Computed values

formula & case & theory & remark & largest energy rise from any state to any later state along the reaction coordinate, including product desorption [eV] \\
\hline
hydroxylated monoclinic ZrO2(001), with 7.5 bridging OH per nm² & reaction O-H* + TaCl5 → O-TaCl4* + HCl (first ligand exchange), 1.07 nm² cell & rev-vdW-DF2//r2SCAN+rVV10 & r2SCAN+rVV10 missed its lab check on barriers; a higher saddle may lie on the way; a lower path may exist; the path ends above the lowest product, and the step's own rise may be far lower; the saddle may be that of another motion & 1.54 \\